Computed values

r²SCAN ΔSCF predicts that As on Si's site next to a vacancy of Si in alpha-quartz SiO2 (space group P3221) (charge -3, atom: O with 1 As at 1.61 Å, 1.6 Å from the defect) (remark: such values missed their lab check) has a ΔEB(O 1s) due to final-state effects (vs. the pristine host) of -1.04 eV. DFT (r2SCAN) predicts that wurtzite-structure GaN (stress-free) (remark: not checked against measurements) has a piezoelectric coupling coefficient kt^2 of 1.4 %. binary-encounter-Bethe (BEB) theory on Hartree-Fock orbitals with an ωB97M-V threshold gives gaseous WH2Cl4 (name: tetrachlorodihydridotungsten) (remark: not checked against measurements; Hartree-Fock's electronic state may differ from DFT's) an electron-impact ionisation rate coefficient for Maxwellian electrons at kT = 2 eV of 2.4e-16 m³/s, an electron-impact ionisation rate coefficient for Maxwellian electrons at kT = 3 eV of 2.5e-15 m³/s, an electron-impact ionisation rate coefficient for Maxwellian electrons at kT = 5 eV of 1.9e-14 m³/s and an electron-impact ionisation rate coefficient for Maxwellian electrons at kT = 10 eV of 1.1e-13 m³/s. HSE06 on r²SCAN geometries gives an In atom (bonded to 6 O; 3.93 Å from the defect) at an O vacancy holding one H (charge -1; as H on metal; the missing O was bonded to 1 In, 1 Ga and 2 Zn; nearest metals In at 1.9 Å, Ga at 1.9 Å, Zn at 2.4 Å, Zn at 2.4 Å and Zn at 3.4 Å) in amorphous InGaZnO_x (In/Ga/Zn molar ratio 2/1/3) (remark: such values missed their lab check, which had only other elements; a learned potential made the glass; it may ionize in a larger cell; metals trap two of the electrons, and in HSE06 such forms are almost never as stable as charge +1) a QCC C_Q for In-115 of 290 MHz. optB88-vdW//rev-vdW-DF2 gives SiH3 adsorbed on the Si-terminated (111) face of C54-type TiSi2 after preadsorption of 17.6 Ti atoms per nm² (1.36 nm² cell) (remark: the same calculation in rev-vdW-DF2 missed its lab check on clean surfaces; the program warned about an electronic state; an adsorbed state may be short-lived) a ΔEf [SiH4(g)/H2(g) reference] of -2.01 eV and a change in adsorption energy relative to the clean surface (positive = weaker binding) of -1.66 eV. hybrid DFT (HSE06) gives a Si dangling bond (backed by two Si and one O) near the interface of HfO2/nitrided SiO2 on Si(001) (0.4 Å into the Si from interface 1, the upper (001) face of Si against SiO2) (remark: one site in one model) a total spin magnetization in charge state 0 of 1 μ_B, a shortest bond distance from the Si atom, to a neighbouring O, charge state 0 of 1.66 Å, an intrinsic atomic orbital charge, Si atom, q = 0 of 0.55 e and a maximum Hirshfeld spin moment on a single atom (Si), charge state 0 of 0.58 μ_B. DFT (r2SCAN) gives an O atom (bonded to 1 In and 2 Zn; 2.55 Å from the defect) at an O vacancy holding one H (charge -1; as H on metal; the missing O was bonded to 1 In, 1 Ga and 2 Zn; nearest metals Zn at 1.7 Å, Zn at 1.8 Å, Ga at 1.8 Å, In at 2.6 Å and Zn at 3.3 Å) in amorphous InGaZnO4 generated with a cooling rate of 270 K/ps (remark: not checked against measurements; a learned potential made the glass; it may ionize in a larger cell; metals trap two of the electrons, and in HSE06 such forms are almost never as stable as charge +1; without the cell's charged background, about 0.2 eV higher per unit of positive charge; with the core hole its sign may differ) an initial-state chemical shift of the O 1s binding energy from its mean in the defect-free film of -0.71 eV and a change in the atom's initial-state O 1s binding energy on introducing the defect of -0.26 eV. transition-state theory on rev-vdW-DF2//r²SCAN+rVV10 predicts that bis(tert-butylimido)bis(dimethylamido)molybdenum adsorbed on a full inhibitor layer of (dimethylamino)trimethylsilane (bound by SiMe3(NMe2) + H* → SiC3H9* + C2H7N; 2.7 per nm²), less one molecule per cell, on amorphous Al2O3 with 7.2 OH per nm² (1.11 nm² cell) (remark: not checked against measurements; crowded by its periodic images; one patch of a glass that a learned potential made; the slab has a lower form; with estimated vibrations) has an Arrhenius activation energy of molecular desorption at 250 °C of 0.87 eV, a log10(k_des/s⁻¹) for molecular desorption at 150 °C of 9.3, a log10(k_des/s⁻¹) for molecular desorption at 250 °C of 11.3 and a log10(k_des/s⁻¹) for molecular desorption at 350 °C of 12.6. ωB97X-D3(BJ) gives gaseous AlF3(NCMe)⁻ (doublet, anion of: (acetonitrile)trifluoroaluminium) an E_ZPE of 1.444 eV. scalar-relativistic CCSD(T) gives an isolated neutral Cr–Bi atom pair (lowest electronic state found, relative to the separate atoms) (remark: not checked against measurements) an interaction energy at a separation of 0.45 Å of 3533.8 eV, an interaction energy at a separation of 0.5 Å of 2573.6 eV, an interaction energy at a separation of 0.6 Å of 1410.7 eV, an interaction energy at a separation of 0.7 Å of 802.0 eV, an interaction energy at a separation of 0.8 Å of 482.5 eV and an interaction energy at a separation of 0.9 Å of 305.8 eV. r²SCAN with semicore states predicts that a Zn atom (bonded to 4 O at 1.92 to 2.09 Å) in amorphous gallium zinc oxide with an atomic Ga:Zn ratio of 1:2 (defect-free, quenched sample 2) (remark: such values missed their lab check; a learned potential made the glass) has a ⁶⁷Zn quadrupolar coupling constant C_Q of 23.1 MHz. DFT (r2SCAN) predicts that Na diffusion by exchange with a vacancy in cubic Ir (space group No. 225) (on Ir's site, paired with a vacancy of Ir) has a net atomic charge of Na from Bader analysis, lowest-energy state of 0.77 e, a magnetic moment of the sodium atom in the minimum-energy configuration of 0.0 μ_B, a defect-induced volume change upon relaxation, lowest-energy state of -3.0 Å^3 and a minimum Na-Ir distance in the ground state of 2.68 Å.